Calculated properties

formula  space group  system  theory  result
Nb6W  C2/m  -  r²SCAN  D(E) averaged from about 0.2 eV below to about 0.2 eV above EF 1.199 states/eV per atom
tetragonal Ti3Ga  I4/mmm  +2% equibiaxial strain in (001)  DFT-LDA  D(E) averaged from about 0.2 eV below to about 0.2 eV above EF 1.022 states/eV per atom; average Fermi velocity 2.344 10⁵ m/s
NbCoCu4  F-43m  on the lattice of NbIrCu4  GGA-PBEsol  D(E) averaged from about 0.2 eV below to about 0.2 eV above EF 0.429 states/eV per atom; isotropic shear modulus μ (Hill approximation) 67.44 GPa; Young's modulus (Voigt–Reuss–Hill average) 178.2 GPa; elastic modulus C11 278.1 GPa; elastic modulus C12 110.2 GPa; elastic modulus C44 58.24 GPa
6R-tantalum diselenide  -  +1% equibiaxial strain in (0001)  DFT-LDA  D(E) averaged from about 0.2 eV below to about 0.2 eV above EF 0.650 states/eV per atom
Fe2Ir2Co2GaSi  P-4m2  -  HSE  D(E) averaged from about 0.2 eV below to about 0.2 eV above EF 0.193 states/eV per atom; degree of spin polarisation around EF 53.79 %; largest local magnetic moment (spin contribution) 3.462 μB
TaMoRh8  Cmmm  +2% biaxial strain in the (001) plane  HSE  D(E) averaged from about 0.2 eV below to about 0.2 eV above EF 0.678 states/eV per atom; strain energy Es 12.89 meV per atom; mean in-plane stress σ∥ (positive = tensile) 7.041 GPa
hcp Ta  P63/mmc  -  optB88-vdW  D(E) averaged from about 0.2 eV below to about 0.2 eV above EF 1.322 states/eV per atom
tetragonal zirconium monosulfide  P4/nmm  -  MS0  D(E) averaged from about 0.2 eV below to about 0.2 eV above EF 0.628 states/eV per atom; average Fermi velocity 5.000 10⁵ m/s
trigonal BaYCu2Ga2  P-3m1  -2.4% uniaxial deformation along [1-100]  r²SCAN  D(E) averaged from about 0.2 eV below to about 0.2 eV above EF 0.650 states/eV per atom; strain energy Es 3.428 meV per atom; longitudinal stress in uniaxial tension (+) or compression (−) -1.914 GPa
orthorhombic ZrTaAu8  Cmmm  -  HSE  D(E) averaged from about 0.2 eV below to about 0.2 eV above EF 0.400 states/eV per atom
cubic CdZn  Pm-3m  -  HSE12s  D(E) averaged from about 0.2 eV below to about 0.2 eV above EF 0.321 states/eV per atom
Cu4InSn2Sb  Pmm2  -  GGA-PBEsol  D(E) averaged from about 0.2 eV below to about 0.2 eV above EF 0.345 states/eV per atom; isotropic shear modulus μ (Hill approximation) 33.07 GPa; Young's modulus (Voigt–Reuss–Hill average) 88.27 GPa; isotropic Poisson ratio (VRH) 0.334; polycrystalline longitudinal sound velocity 3.954 km s⁻¹; isotropic aggregate VS 1.972 km s⁻¹